Calculated properties

formula; space group; system; functional; remark; result
ZrO₂ (zirconium(IV) oxide); Pca2₁, no. 29; Ru-on-Zr substitution; r2SCAN; -; "Q_Bader(Ru), q = -2 1.18 e; Q_Bader(Ru), q = -4 0.47 e"
greenockite (cadmium monosulfide); -; Ru in an interstitial position; r2SCAN+rVV10; -; "Q_Bader(Ru), q = +3 0.87 e; Q_Bader(Ru), q = +2 0.65 e; Q_Bader(Ru), q = +1 0.37 e; Q_Bader(Ru), q = 0 0.13 e"
wurtzite cadmium(II) selenide; P6₃mc, no. 186; Ru-on-Cd substitution; r2SCAN+rVV10; this charge state isn't settled; Q_Bader(Ru), q = 0 0.66 e
diamond cubic Si; Fd-3m; Ru on Si's site; r2SCAN; may be far off, from a poor partition; Q_Bader(Ru), q = 0 -1.26 e